First-principles data

formula; space group; system; functional; result
Zr4CuSnC2; P-6m2, No. 187; -; GGA-PBEsol; frequency of the lowest Γ-point optical mode (negative values denote imaginary frequencies) 46.29 1/cm
Y4HfZr3Sb4; C2/m; -; HSE; "electronic density of states near the Fermi level (within about 0.4 eV) 0.770 states/eV per atom; energy of mixing ΔE_mix (reference states: YZrSb and YHfSb, both in space group I4/mmm) -1.797 meV per atom"
SrCO3; R3m, No. 160; +0.75% strain applied along the [0001] axis; DFT-LDA; calculated direct gap Eg,dir 4.596 eV
Zr2Nb2Zn; I4/mmm, No. 139; -; GGA-PBEsol; "c33 163.2 GPa; c44 46.25 GPa; Drude plasma energy ħω_p averaged over directions 4.679 eV; basal-plane Drude plasma energy ħω_p 5.288 eV; c-axis unscreened plasma energy 3.123 eV; direction-averaged resistivity scaling figure of merit (ρ0λ) 8.919 10⁻¹⁶ Ω m²"